DFT results

When the gas-phase abstraction Co(EtCp)2 + CH3 → Co(cyclo[C(CHCH3)CHCHCHCH])(EtCp) + CH4 is calculated with ωB97X-D3(BJ), the Hirshfeld charge of Co in the first product is 0.22 e, the length of the newly formed C–H bond in the second product is 1.10 Å, the Mayer's bond order for the new carbon-hydrogen bond in the second-listed product is 1.00 and the C Hirshfeld charge (product 2) is -0.17 e.